Formula & Symmetry & System & Functional & Remark & Result \\
\hline
Zr2Pd4ZnAl & P-3m1 & - & vdW-DF3-opt2 & doubtful: it includes the strain energy of another functional's geometry & formation energy -0.74 eV/atom \\
Ti₈Co₆PdPt & P2/m & - & HSE06 hybrid DFT & - & DOS within ~0.4 eV of E_F 0.496 states/eV per atom; spin polarization ratio near the Fermi energy 21.21 %; maximum spin magnetic moment on a single atom 1.802 μB \\
Ba5Pd2Bi & Fmmm & neutral Ba vacancy (14-fold site), 32-atom cell, from the pure elements & PET-OMAD-S (machine-learned potential) & - & energy of formation 0.28 eV \\
Mg2Y2Cu & Ibam & (100) surface, 12.7 Å film & BEEF-vdW & - & workfunction 3.05 eV \\
Ti₂TaCo₃ & Imma & - & HSE06 hybrid DFT & - & DOS within ~0.4 eV of E_F 0.372 states/eV per atom \\
Ba2LaRhO6 & Fm-3m & - & r2SCAN meta-GGA & - & DOS within ~0.2 eV of E_F 0.385 states/eV per atom; spin polarization ratio near the Fermi energy -100 %; maximum spin magnetic moment on a single atom 1.060 μB \\
FeCo₅ & R32 & - & optPBE-vdW & - & DOS within ~0.4 eV of E_F 1.212 states/eV per atom; spin polarization ratio near the Fermi energy -42.70 %; maximum spin magnetic moment on a single atom 2.497 μB \\
HfFeB₄ & Cmmm & - & DFT (PBEsol) & - & bulk modulus K 280 GPa \\
ordered Hf₀.₂₅Zr₀.₇₅Sb₀.₅P₀.₅(112̄0) surface & P3m1 & 7.6 Å film & r2SCAN meta-GGA & - & surface energy γ 1.59 J m-2 \\
Pt₃Ni₄Al₇ & P4/mmm & - & r2SCAN+rVV10 & - & DOS within ~0.4 eV of E_F 0.396 states/eV per atom \\
VTaMo₂O₁₀ & P4mm & - & r2SCAN+D3(BJ)-ATM & - & DOS within ~0.4 eV of E_F 0.261 states/eV per atom; spin polarization ratio near the Fermi energy 3.74 %; maximum spin magnetic moment on a single atom 0.752 μB \\
ordered Ta₀.₅Nb₀.₅Au(010) surface & Cmm2 & 6.3 Å film & optB88-vdW & doubtful: it includes the strain energy of another functional's geometry & surface energy γ 2.03 J m-2 \\
Ca3Pt2Ni7 & R-3m & - & DFT (PBEsol) & - & lattice constant a 5.012 Å; c lattice constant 24.56 Å \\
RuNi₅(010) surface & Pmmn & 11.2 Å film & r2SCAN+rVV10 & - & magnetization M 0.93 μB per atom \\
MgCu₄P₂(001) surface & P4₂/mnm & 9.3 Å film & vdW-DF-C09 & - & DOS within ~0.2 eV of E_F 0.163 states/eV per atom \\
La₃P₂S(112̄0) surface & P3̄m1 & 4.2 Å film & HSE06 hybrid DFT & doubtful: it includes the strain energy of another functional's geometry & surface energy γ 1.05 J m-2 \\
MnCu₂Al Heusler alloy(110) surface & Fm3̄m & 8.3 Å film & optB86b-vdW & - & DOS within ~0.2 eV of E_F 0.548 states/eV per atom; maximum spin magnetic moment on a single atom 3.702 μB \\
NaCuS & P6₃/mmc & Oᵢ (q = 0) defect, 24-atom cell, from the pure elements & DFT (PBEsol) & - & energy of formation -0.52 eV \\
CaPt₂O₄ & P4₂/mmc & Nᵢ (q = 0) defect, 28-atom cell & optB86b-vdW & - & DOS within ~0.4 eV of E_F 0.430 states/eV per atom \\
HfIrIn & P-62m & neutral Ir-on-In antisite, 27-atom cell & r2SCAN meta-GGA & - & average outward movement of the atoms coordinating the defect site -0.046 Å; largest atomic shift in the host crystal 0.176 Å \\
ScWF6 & Fm-3m & Nb substituting for W, 1 in 4 & BEEF-vdW & doubtful: a missing or small moment may come from starting with too little spin, or none & DOS within ~0.4 eV of E_F 0.951 states/eV per atom \\
BaSn₃O₄ & P6̄2c & Bi_Sn defect, 1 in 12 & HSE06 hybrid DFT & doubtful: a hybrid seldom loses a moment, so this one has probably kept a false state from its start & calculated widest DOS gap near the Fermi level E_F 1.451 eV; calculated E_gap (HOMO-LUMO) 0.000 eV; total spin magnetic moment of the cell 0.000 μB; maximum spin magnetic moment on a single atom 0.000 μB \\
Ag₂N₂C₂SO & Pm & - & rev-vdW-DF2 & - & hole effective mass m_h* harmonically averaged over directions 0.815 m0; Hill-averaged shear modulus G_H 4.21 GPa; isotropic Young's modulus in the Voigt–Reuss–Hill (VRH) scheme 11.58 GPa; max. Γ phonon freq. (computed cell) 2196 cm-1; Poisson's ratio (Hill) 0.374 \\
NaCu₃ZrTe₂S₂ & Cmm2 & - & DFT (PBEsol) & - & average ε_∞ 7.974; long-wavelength refractive index n_∞ averaged over polarisation directions 2.824 \\
ordered Hf₀.₅Zr₀.₅Ge(010) surface & Pmc2₁ & 5.3 Å film & r2SCAN meta-GGA & - & surface energy γ 2.16 J m-2 \\
Al₂SSe₂ & I4₁md & - & r2SCAN meta-GGA & - & lattice constant a 6.987 Å; c lattice constant 11.22 Å \\
Cu₂Al(001) surface & Cmcm & 6.4 Å film & r2SCAN meta-GGA & - & avg. NN distance r_NN 2.530 Å; film thickness (nucleus to nucleus) 4.435 Å; closest atom–atom distance 2.524 Å \\
Ag₂AlAsS₄ & P1 & - & r2SCAN meta-GGA & - & calculated widest DOS gap near the Fermi level E_F 1.636 eV; calculated E_gap (HOMO-LUMO) 1.636 eV \\
nickel chloride & P6₃mc & Se_Cl defect (site 2 of 2), 1 in 16 & rVV10 & - & ΔE_sub 1.72 eV \\
hexagonal YGaO3 & P63cm & - & N12-SX & - & calculated widest DOS gap near the Fermi level E_F 5.010 eV; calculated E_gap (HOMO-LUMO) 5.010 eV \\
Cu₃Al & I4/mmm & Pd_Cu defect (site 2 of 2), 4.17% Pd & r2SCAN meta-GGA & - & lattice constant a 3.631 Å; c lattice constant 7.388 Å; average of the 12 shortest interatomic distances from the doping site 2.617 Å; relative change in volume per atom 1.004 % \\
TaWMo2Se8 & Imm2 & V substituting for Mo, 1 in 4 & rVV10 & - & ΔE_sub 0.06 eV \\